[MEAM (force field)] CrCo7 (space group P4/mmm, #123): volume = 11 Å³/atom
[HSE06] Hf3Sn (space group Pm-3m): volume = 21 Å³/atom
[HSE06] Cu2SnTe3 (space group Cmc21), -1% biaxial strain in the (001) plane (remark: doubtful): calculated smallest direct gap = 0.451 eV
[LDA] C12H8N2Te4 (space group P-1, #2), +2% biaxial strain in the (001) plane: density of states within about 0.4 eV of the Fermi level = 0.099 states/eV per atom